Computed values

We ran r2SCAN+rVV10 on the (110) surface of InRe4C14O14I3 in C2/c and found that its surface energy σ is 0.11 J m-2. When trigonal CrTa2S6 in No. 162 is calculated with r2SCAN+rVV10, the crystal density is 5.76 g/cm3, the energy relative to the most stable decomposition products is 13 meV per atom, the cohesion energy is 5.43 eV/atom and the total density of states (TDOS) at EF is 0.25 per eV per atom. We ran the study of doping limits (r2SCAN, against HSE06's band edges) on tetragonal Ga2SiTe in No. 122 and found that its EC − EF at the n-type doping limit is 0.49 eV, its EF − EV at the p-type doping limit is 0.07 eV and its higher of the two doping limits, each measured into the gap from its band edge is 0.49 eV. We ran r²SCAN on L12 Fe3Ga in Pm-3m and found that its shear modulus is 62 GPa and its E is 166 GPa. When substitutional Ti on the vanadium site in monoclinic divanadium pentoxide (V2O5) in No. 12 is calculated with r2SCAN+rVV10, against HSE06's band edges, the donor ionization energy ΔED from the conduction band edge is 1.67 eV, the acceptor ionization energy is 1.47 eV and the distance of the deepest charge transition level from the closer band edge is 1.47 eV. We ran r2SCAN, from the elastic constants on PbMg26Se27 in Fm-3m and found that its vL (polycrystal) is 5.33 km s⁻¹, its polycrystalline transverse sound velocity is 3.18 km s⁻¹ and its θD from the elastic constants Cij is 381 K. We ran r²SCAN on Sr2MnGe2OS6 in P-421m and found that its magnetization M is 0.00 μB per atom. We ran r²SCAN on monoclinic Sr2P2S6 in No. 14 and found that its shear modulus is 17 GPa and its E is 43 GPa.